Calculated properties

When Au2GeSe2Te in Imm2, orthorhombic is calculated with LDA, the mean atomic volume is 25.8 Å³/atom.

We ran r²SCAN on CaAuAs in P-62m, hexagonal and found that its D(E) averaged from about 0.2 eV below to about 0.2 eV above EF is 0.053 states/eV per atom.

When LiYPtPb in F-43m, cubic (on the lattice of LiYPtSn) is calculated with WC, the theoretical bandgap energy is 0.40 eV.

We ran HSE on ordered Ru2CS0.5Se0.5 in P-6m2, hexagonal and found that its theoretical bandgap energy is 0.00 eV.

When BeCd3S2Se2 in R3m (+1% biaxial strain in the (10-10) plane) is calculated with BEEF-vdW, the strain energy is 1.067 meV/atom and the mean in-plane normal stress in the tension-positive convention is 0.808 GPa.

We ran r²SCAN on Ag2H6N2IBr in Pm, monoclinic and found that its lowest Γ-point phonon frequency excluding acoustic modes (imaginary reported as negative) is 28.24 cm⁻¹, its mean electronic dielectric constant ε∞ is 3.606 and its static refractive index n(0) averaged over directions is 1.899.

When MgZn2Se3 in I-4m2, tetragonal is calculated with RS-DDH (remark: doubtful: the result may have an error that comes from the set-up or the analysis), the theoretical lowest direct bandgap is 2.789 eV.

We ran GGA-PBEsol on Na2O in Fm-3m, cubic and found that its ω_max(Γ) of the simulation cell is 350.9 cm⁻¹.